Simulation summary

Compound	System	Theory	Remark	Result
adsorbate-free β-phase Ga2O3(010)	ordered monolayer of the alcohol C18H38O (R-OH → RO* + H*, R = octadecyl, H* on a surface anion), packing density 2.91 molecules/nm², 2 per supercell	r2SCAN+rVV10 on rev-vdW-DF2 geometries	not checked against measurements; the uncoated surface has a lower, rebuilt form	ΔE_rxn per molecule (vs uncoated surface + gas, negative if favourable) -3.57 eV
pristine Al(111)	ordered monolayer of the phosphonic acid C12H11O3P (R-PO(OH)2 → RPO3H* + ½ H2, R = biphenyl-4-yl), packing density 4.84 molecules/nm², 2 per supercell	rev-vdW-DF2	not checked against measurements; a thicker slab binds a little more weakly	ΔE_rxn per molecule (vs uncoated surface + gas, negative if favourable) -2.96 eV; areal reaction energy ΔE/A (uncoated surface and gas as reference, ΔE < 0 favorable) -14.3 eV/nm²
bare Au(111)	ordered monolayer of the amine C18H39N (R-NH2 → RNH2*, R = octadecyl), 5.49 molecules per nm², 2 per cell	r2SCAN+rVV10 on rev-vdW-DF2 geometries	not checked against measurements; without the herringbone reconstruction; not every molecule is bonded to the surface	ΔE_rxn per molecule (vs uncoated surface + gas, negative if favourable) -2.16 eV
pristine AlN(10-10)	ordered monolayer of the carboxylic acid C9H18O2 (R-COOH → RCOO* + H*, R = octyl, H* on a surface anion), packing density 2.59 molecules/nm², 2 per supercell	BEEF-vdW on rev-vdW-DF2 geometries	not checked against measurements	ΔE_rxn per molecule (vs uncoated surface + gas, negative if favourable) -4.83 eV
adsorbate-free β-phase Mo2N(001)	ordered monolayer of the carboxylic acid C7H6O2 (R-COOH → RCOO* + ½ H2, R = phenyl), packing density 3.69 molecules/nm², 2 per supercell	optB88-vdW on rev-vdW-DF2 geometries	not checked against measurements; r2SCAN+rVV10's magnetism here may be an artefact; the uncoated surface has a lower, rebuilt form	ΔE_rxn per molecule (vs uncoated surface + gas, negative if favourable) -2.94 eV
pristine Re(0001)	ordered monolayer of the amine C6H7N (R-NH2 → RNH2*, R = phenyl), packing density 4.36 molecules/nm², 2 per supercell	rev-vdW-DF2	not checked against measurements; not every molecule is bonded to the surface	ΔE_rxn per molecule (vs uncoated surface + gas, negative if favourable) -1.12 eV; areal reaction energy ΔE/A (uncoated surface and gas as reference, ΔE < 0 favorable) -4.9 eV/nm²
Si(111), with one OH on each top Si atom	ordered monolayer of the silanetriol C12H28O3Si (O-H* + R-Si(OH)3 → O-Si(OH)2R* + H2O, R = dodecyl), packing density 3.91 molecules/nm², 2 per supercell	BEEF-vdW on rev-vdW-DF2 geometries	not checked against measurements; the silanes aren't cross-linked	ΔE_rxn per molecule (vs uncoated surface + gas, negative if favourable) -1.09 eV
diamond(111), with one H on each top C atom	ordered monolayer of the alkene C14H28 (C-H* + R-CH=CH2 → C-CH2CH2R*, R = dodecyl), 3.65 molecules per nm², 1 per cell	optB88-vdW on rev-vdW-DF2 geometries	not checked against measurements	ΔE_rxn per molecule (vs uncoated surface + gas, negative if favourable) -1.61 eV
pristine TiN(100)	ordered monolayer of the thiol C12H23F3S (R-SH → RS* + ½ H2, R = 12,12,12-trifluorododecyl), packing density 3.74 molecules/nm², 1 per supercell	r2SCAN+rVV10 on rev-vdW-DF2 geometries	not checked against measurements	ΔE_rxn per molecule (vs uncoated surface + gas, negative if favourable) -2.33 eV; work function of the unfunctionalized surface 2.80 eV
bare tetragonal SrTiO3(001), SrO-ended	ordered monolayer of the sulfonic acid C8H18O3S (R-SO3H → RSO3* + H*, R = octyl, H* on a surface anion), packing density 3.3 molecules/nm², 1 per supercell	optB88-vdW on rev-vdW-DF2 geometries	not checked against measurements	ΔE_rxn per molecule (vs uncoated surface + gas, negative if favourable) -3.81 eV
bare GeO2(110) in the rutile structure	ordered monolayer of the alcohol C4H10O (R-OH → RO* + H*, R = butyl, H* on a surface anion), packing density 2.8 molecules/nm², 1 per supercell	optB88-vdW on rev-vdW-DF2 geometries	not checked against measurements; sensitive to the slab's thickness	ΔE_rxn per molecule (vs uncoated surface + gas, negative if favourable) -1.99 eV
pristine RuAl(110)	ordered monolayer of the carboxylic acid C12H24O2 (R-COOH → RCOO* + ½ H2, R = undecyl), packing density 5.32 molecules/nm², 2 per supercell	rev-vdW-DF2	not checked against measurements; r2SCAN+rVV10's magnetism here may be an artefact	ΔE_rxn per molecule (vs uncoated surface + gas, negative if favourable) -2.21 eV; areal reaction energy ΔE/A (uncoated surface and gas as reference, ΔE < 0 favorable) -11.7 eV/nm²; work function of the unfunctionalized surface 4.94 eV
bare NiAl(110)	ordered monolayer of the phosphonic acid C12H24F3O3P (R-PO(OH)2 → RPO3H* + ½ H2, R = 12,12,12-trifluorododecyl), 2.89 molecules per nm², 1 per cell	r2SCAN+rVV10 on rev-vdW-DF2 geometries	not checked against measurements	ΔE_rxn per molecule (vs uncoated surface + gas, negative if favourable) -3.35 eV; work function of the unfunctionalized surface 4.88 eV
bare TiO2(110) in the rutile structure	ordered monolayer of the carboxylic acid C3H6O2 (R-COOH → RCOO* + H*, R = ethyl, H* on a surface anion), packing density 3.49 molecules/nm², 2 per supercell	rev-vdW-DF2	not checked against measurements; sensitive to the slab's thickness; protons moved, so the layer isn't quite the equation's product	ΔE_rxn per molecule (vs uncoated surface + gas, negative if favourable) -1.73 eV; areal reaction energy ΔE/A (uncoated surface and gas as reference, ΔE < 0 favorable) -6.0 eV/nm²
pristine W(110)	ordered monolayer of the sulfonic acid C18H38O3S (R-SO3H → RSO3* + ½ H2, R = octadecyl), packing density 4.72 molecules/nm², 1 per supercell	BEEF-vdW on rev-vdW-DF2 geometries	not checked against measurements	ΔE_rxn per molecule (vs uncoated surface + gas, negative if favourable) -3.30 eV; work function of the unfunctionalized surface 5.07 eV
bare Ta(110)	ordered monolayer of the phosphonic acid C4H11O3P (R-PO(OH)2 → RPO3* + H2, R = butyl), 5.21 molecules per nm², 2 per cell	BEEF-vdW on rev-vdW-DF2 geometries	not checked against measurements	ΔE_rxn per molecule (vs uncoated surface + gas, negative if favourable) -3.19 eV; work function of the unfunctionalized surface 5.01 eV